First-principles data

| formula | space group | method | density of states within about 0.2 eV of the Fermi energy [states/eV per atom] |
|---|---|---|---|
| ZrTa3Si4 | Pmm2 | r2SCAN | 0.389 |